When the (11-20) surface of WMo2AlN4 (space group P3m1) (5.9 Å film) is calculated with rev-vdW-DF2 (remark: doubtful: it includes the strain energy of another functional's geometry), the surface energy per unit area is 1.61 J/m2.
We ran PBEsol on GaLa₃Si (010) (space group P2₁/m) (7.3 Å slab) and found that its surface energy per unit area is 1.03 J/m2.